Computed values

When Ca4Ni3C4N [C2/m] is calculated with r2SCAN, the E_form is -0.4 eV/atom.